First-principles data

According to r²SCAN+rVV10, initially clean TiN(100) after adsorption of 5.6 I atoms per nm² (0.71 nm^2 surface supercell) (remark: from a provisional projection) has an initial mean ICOHP of intact Ti–N backbonds, surface Ti later bonded to 1 added I of -3.52 eV and a mean ICOHP of the intact Ti–N back bonds after modification, for surface Ti bonded to 1 added I of -3.12 eV.
At the r²SCAN+rVV10 level, HCl-exposed β-Si<sub>3</sub>N<sub>4</sub>(10-10) with 4.5 NH<sub>2</sub>/nm² and 4.5 NH/nm², after 6.0 HCl/nm² had adsorbed (1.32 nm^2 surface supercell) (remark: from a provisional projection) shows an initial mean ICOHP of intact Si–N backbonds, surface Si later bonded to 1 added Cl of -8.15 eV and a mean ICOHP of the intact Si–N back bonds after modification, for surface Si bonded to 1 added Cl of -8.37 eV.